Computed values

At the r²SCAN level, an O atom (bonded to 2 Ga and 1 Zn; 2.95 Å from the defect) at an O vacancy (charge 0; the missing O was bonded to 3 Ga; nearest metals Ga at 1.4 Å, Ga at 2.2 Å, Ga at 2.8 Å, Zn at 3.3 Å and Ga at 3.3 Å) in amorphous oxide of Ga and Zn in the atomic ratio 2:1 (remark: such values missed their lab check; a learned potential made the glass) shows a NQCC C_Q for ¹⁷O of 4.81 MHz and an asymmetry parameter η of the electric field gradient tensor of 0.04.
At the r²SCAN level, a Ga atom (bonded to 4 O; to 5 O without the defect; 2.05 Å from the defect) at an O vacancy (charge 0; the missing O was bonded to 3 Ga; nearest metals Ga at 1.6 Å, Ga at 1.8 Å, Ga at 2.1 Å, Ga at 3.1 Å and Ga at 3.3 Å) in amorphous Ga2O3 (remark: not checked against measurements; a learned potential made the glass; with the core hole its sign may differ) shows an initial-state contribution to the Ga 1s binding energy shift from the average over Ga atoms in the defect-free film of 0.31 eV and a change in the atom's initial-state Ga 1s binding energy on introducing the defect of 0.52 eV.
According to HSE06, the Ca-vacancy pair (Ca(Hf)–Vac(O)) in monoclinic HfO2 (on the O site with 3 Hf neighbours at a mean 2.08 Å, net spin 0 μB at charge +2 and 1 μB at charge +1, in a metastable form at charge +1) (remark: one charge is never the lowest (negative U)) has a ΔQ (+2/+1) of 3.47 amu^½ Å and a largest atom displacement on changing charge state, +2/+1 of 0.16 angstrom.
At the HSE06 on r²SCAN geometries level, an In atom (bonded to 5 O; to 6 O without the defect; 2.40 Å from the defect) at an O vacancy (charge +2; the missing O was bonded to 2 In, 1 Ga and 1 Zn; nearest metals Zn at 2.3 Å, Ga at 2.3 Å, In at 2.4 Å, In at 2.4 Å and Zn at 3.7 Å) in a-InGaZnO4 (cooling rate 3 K/ps) (remark: such values missed their lab check, which had only other elements; a learned potential made the glass) shows a ¹¹⁵In C_Q of -176 MHz.
At the transition-state theory on ωB97M-V//r²SCAN+rVV10 level, the reaction AsH2C(CH3)3(g) + CH3* → AsHC(CH3)3* + CH4(g) (exchange with a surface group; the molecule's H atom bonds to the surface group's C atom, and the rest of the molecule stays on the surface) at a surface Ga atom on otherwise clean GaAs(111)A 2×2 surface (a neighbouring As bears H, 1.66 nm² cell) (remark: not checked against measurements) shows a log10 of the rate constant in s⁻¹ from the adsorbed state at 400 °C of 2.8, a log10 of the rate constant in s⁻¹ from the adsorbed state at 550 °C of 4.5 and a log10 of the rate constant in s⁻¹ from the adsorbed state at 700 °C of 5.8.
At the ωB97M-V//ωB97X-D3(BJ) level, the gas-phase dissociative electron attachment e⁻ + Al(OH)(Me-amd)2 → Al(OH)(Me-amd)⁻ + Me-amd (Me-amd: N,N'-dimethylacetamidinato) (remark: not checked against measurements) shows a 0 K thermochemical threshold energy of 4.28 eV.
At the r²SCAN+rVV10//rev-vdW-DF2 level, cyclo[C(CH2O)CHCHCHCH]_ad + O_ad → cyclo[C(CHO)CHCHCHCH]_ad + OH_ad on the (100) surface of Ir (remark: not checked against measurements) shows a Δ_rE for separately adsorbed species of -0.12 eV.
According to HISS, interstitial H in amorphous In-Hf-Zn oxide (In:Hf:Zn = 3:1:2) (145-atom sample no. 4, Fermi level at the conduction band minimum, against ½H2) (remark: a learned potential made the glass; not checked against measurements) has a minimum formation energy among the sites for charge +1 of -0.49 eV and a formation energy at the most stable site in charge state -1 (hydride only at charge -1) of -0.12 eV.